DFT results

- InScO3 (R-3c, No. 167): MACE-MPA-0+D3(BJ) (machine-learned potential) Hill shear modulus 47.84 GPa, Young's modulus E in the Hill approximation 129.1 GPa, single-crystal elastic constant C11 251.4 GPa, single-crystal elastic constant C12 190.4 GPa, single-crystal elastic constant C13 82.52 GPa, single-crystal elastic constant C33 159.6 GPa
- Cs2LiIrC6N6 (Fm-3m, No. 225), +3.6% biaxial strain in the (001) plane, other dimensions held: PBEsol (remark: without LO-TO splitting) maximum zone-center phonon frequency (no LO-TO splitting) 2208 cm⁻¹
- Fe2Pt3Ni3 (Pmmm, No. 47): EAM (force field) incompressibility 194 GPa
- SnGeSi2O8 (Imm2, No. 44), +2% biaxial strain in the (010) plane, other dimensions held: PBEsol computed energy band gap 1.99 eV
- Sn2VSe3Te3 (P3m1, No. 156): optB88-vdW net magnetic moment μ 0.15 μ_B/atom
- BiBa2NbO6 (P4/mmm, No. 123): r²SCAN E_f -2.55 eV per atom
- Sr2ZrNbO6 (P4/m, No. 83): vdW-DF-C09 N(E) within ~0.2 eV of EF 0.250 states/eV per atom
- Cd5S4Te (R3m, No. 160): Stillinger-Weber (force field) single-crystal elastic constant C44 32.24 GPa, polycrystalline Poisson's ratio ν (Hill average) 0.251, longitudinal sound velocity vl (polycrystalline) 4.505 km s⁻¹, transverse sound velocity vt of the polycrystalline aggregate 2.599 km s⁻¹, Debye temperature derived from elastic moduli 288.3 K
- MoCo2Al (P4/mmm, No. 123): r²SCAN (remark: doubtful: it relaxed to a cell whose proportions differ from the given one's by over 8%) N(E) within ~0.2 eV of EF 0.478 states/eV per atom, avg. Fermi velocity vF 2.880 10⁵ m/s, near-EF spin polarization 83.51 %, Hill shear modulus 102.6 GPa, Young's modulus E in the Hill approximation 264.7 GPa, single-crystal elastic constant C11 387.7 GPa
- Na2TaNbO6 (R3, No. 146): SevenNet-l3i5+D3(BJ) (machine-learned potential) incompressibility 120 GPa
- rock-salt ZnTe: PBEsol longitudinal sound velocity vl (polycrystalline) 3.733 km s⁻¹, transverse sound velocity vt of the polycrystalline aggregate 1.881 km s⁻¹, Debye temperature derived from elastic moduli 222.5 K; vs experiment: ZnTe (F-43m): longitudinal speed of sound 3.8 km/s (298 K), Debye temperature 223 K
- Hf2ZrTiN4 (Cm, No. 8), +1.5% biaxial strain in the (010) plane: PBEsol computed energy band gap 0.00 eV
- Sn5C3 (P-43m): PET-MAD-S 1.6 (machine-learned potential) Hill shear modulus 40.66 GPa, Young's modulus E in the Hill approximation 105.8 GPa, single-crystal elastic constant C11 127.1 GPa, single-crystal elastic constant C12 69.24 GPa, single-crystal elastic constant C44 51.08 GPa
- Pb3SnO4 (P4mm, No. 99): LDA computed energy band gap 0.98 eV
- ilmenite CdSnO3: HSE06@PBE computed energy band gap 2.45 eV; vs experiment: band gap 3.07 eV (ilmenite)
- Ag3Cd (P6_3/mmc, No. 194), +1.5% uniaxial strain along [0001]: MACE-MPA-0 (machine-learned potential) strain-induced change in total energy 1.196 meV atom⁻¹, σ (uniaxial, tension positive) 1.359 GPa
- BaSrTi2O6 (Fm-3m, No. 225), +1.5% biaxial strain in the (110) plane, other dimensions held: rigid-ion Morse (force field) strain-induced change in total energy 6.758 meV atom⁻¹, mean biaxial stress (tension positive) 5.589 GPa
- Sc2Fe3NiSi4 (Pma2, No. 28): PBE net magnetic moment μ 0.14 μ_B/atom
- Pb2SbNbO6 (Amm2, No. 38), +1.6% biaxial strain in the (001) plane: PBEsol (remark: doubtful) hole eff. mass (directional harmonic avg.) 0.981 m_0
- In5AlN4As2 (Cm, No. 8): PET-OMAD-S (machine-learned potential) lowest zone-center optical phonon frequency (negative if imaginary) 61.02 cm⁻¹
- VOBr, two-dimensional structure, on the lattice of TiOBr: HSE06 (remark: doubtful: this k-mesh is coarse for a metal) CBM depth below vacuum 4.64 eV
- SiO2 (P6222): PBEsol E_f -2.84 eV per atom; vs experiment: SiO2 (alpha, P3121): formation enthalpy -910.94 kJ/mol, or -3.1471 eV/atom (298 K)
- SrPbHf2O6 (P4/mmm, No. 123): PBEsol single-crystal elastic constant C33 365.9 GPa, single-crystal elastic constant C44 77.31 GPa, polycrystalline Poisson's ratio ν (Hill average) 0.267, longitudinal sound velocity vl (polycrystalline) 5.867 km s⁻¹, transverse sound velocity vt of the polycrystalline aggregate 3.308 km s⁻¹, Debye temperature derived from elastic moduli 456.9 K
- TiO2 (P4_2/mnm, No. 136), on the lattice of SnO2: PET-MAD-S 1.6 (machine-learned potential) single-crystal elastic constant C44 95.45 GPa, polycrystalline Poisson's ratio ν (Hill average) 0.196, longitudinal sound velocity vl (polycrystalline) 7.950 km s⁻¹, transverse sound velocity vt of the polycrystalline aggregate 4.891 km s⁻¹, Debye temperature derived from elastic moduli 700.2 K; vs experiment: unstrained TiO2 (P42/mnm): Poisson's ratio 0.28 (296 K, purity 99.6%, sample density 4.01 g/cm3); unstrained TiO2 (rutile, P42/mnm): C44 125 GPa (single crystal, 293 K), longitudinal speed of sound 9.26 km/s (polycrystal, Hill average from single-crystal data), transverse speed of sound 5.04 km/s (isotropic polycrystalline average), Debye temperature 726 K (derived from elastic constants)
- PbSnH8 (Amm2, No. 38): r²SCAN N(E) within ~0.2 eV of EF 0.147 states/eV per atom
- B20 CoSi (P2_13, No. 198): PBE mass per unit volume 6.648 g cm⁻³, average nearest-neighbor distance 2.316 Å, cell parameter a 4.430 Å, mean distance d_avg of the 13 nearest atoms from the Si site 2.544 Å; vs experiment: density 6.5 g/cm³ (B20), a = 4.447 Å (FeSi type (B20), X-ray diffraction)
- Al2NAs (Pm, No. 6): PBEsol computed energy band gap 0.00 eV
- Ta3V7Ge6 (P-62m, No. 189): PBE N(E) within ~0.4 eV of EF 0.732 states/eV per atom
- Li2VNbO6 (P4/m, No. 83): PBEsol E_f -2.39 eV per atom
- SrCaHfRuO6 (F-43m, No. 216): PBE V/N 13.0 Å^3/atom
- Ge3Si3N8 (R-3m, No. 166), +1% biaxial strain in the (0001) plane: PBE+D3(BJ) V/N 9.4 Å^3/atom
- La2MnFeO6 (R-3, No. 148): PET-OMat-S (machine-learned potential) (remark: not the ground state) lowest zone-center optical phonon frequency (negative if imaginary) -373.2 cm⁻¹